According to DFT (r2SCAN), the sodium–aluminum complex (NaZn–AlZn) in sphalerite (ZnS) (charge 0, Cs symmetry, local vibrational mode: the highest of 5 found about its light atoms, mainly a stretch of S-Al) (remark: the defect has a further local mode, which wasn't calculated) has a share of the mode's kinetic energy (on the defect's Al) of 0.59, a share of the mode's kinetic energy (on an S 2.22 Å from the defect's Al) of 0.35 and an angle of the motion from a ⟨111⟩ direction (for the defect's Al) of 7 degrees. According to optB88-vdW on rev-vdW-DF2 geometries, an ordered monolayer of the thiol C8H18S (R-SH → RS* + H*, R = octyl, H* on a surface anion) on bare (110)-oriented RuO$_{2}$ surface (molecular coverage 3.4 nm⁻², 2 per periodic cell) (remark: this kind of calculation missed its lab check; r2SCAN+rVV10's magnetism here may be an artefact; such changes were mostly too negative; noisy by about 0.05 eV; without spin, though the layer may be magnetic) has a change in work function on coating of -0.83 eV.